Sr3ZrTi2O9 (space group P-3m1), neutral Sr vacancy (site 2 of 2), 30-atom cell, from the pure elements; DFT (PBE) (remark: doubtful: it includes the strain energy of another functional's geometry); defect formation energy 8.16 eV
cubic ruthenium ditelluride; WC; density of states within about 0.4 eV of the Fermi level 0.582 states/eV per atom